Simulation summary

Calculations on tetragonal Ba₃La [P4/mmm, no. 123] with WC (remark: without LO-TO splitting) yield a highest-frequency Γ mode without LO–TO splitting of 82 cm^-1.
Calculations on SrBiAsO6 [P312] with SG4 yield a highest zone-center phonon frequency of the computed cell of 642.5 cm^-1 and a ΔE_mix vs. P3̄1m SrBi₂O₆ and P3̄1m SrAs₂O₆ of 24.17 meV/atom.
With PET-MAD-S 1.6 (machine-learned potential), we obtain for orthorhombic WRuAg₂ [Cmcm, no. 63] a formation energy per atom of 0.53 eV/atom.
Calculations on Ga3AlP2Bi2 [R3m] with HSE06 hybrid DFT yield a mean atomic volume of 25.9 Å³/atom.
With r2SCAN meta-GGA, we obtain for tetragonal Pd₃CuSn₂ [P4/mmm, no. 123] a formation energy per atom of -0.29 eV/atom.
With SevenNet-l3i5 (machine-learned potential), we obtain for trigonal GaSb₃As₄ [P3̄m1, no. 164] (with the lattice vectors of GaAl₃As₄) a lowest Γ-point phonon frequency excluding acoustic modes (imaginary reported as negative) of 67.82 cm^-1.
Calculations on orthorhombic CsRbTe₂ [Pmc2₁, no. 26] (+2% (001) biaxial strain, out-of-plane dimension fixed) with HSE06 hybrid DFT yield a lowest Γ-point phonon frequency excluding acoustic modes (imaginary reported as negative) of 26.20 cm^-1.
Calculations on tetragonal AgGa₂AsSe₂ [I4̄m2, no. 119] with BEEF-vdW yield an elastic stiffness c11 of 84.83 GPa, an elastic stiffness c12 of 20.52 GPa, an elastic stiffness c13 of 38.12 GPa, an elastic stiffness c33 of 74.24 GPa and an elastic stiffness c44 of -0.83 GPa.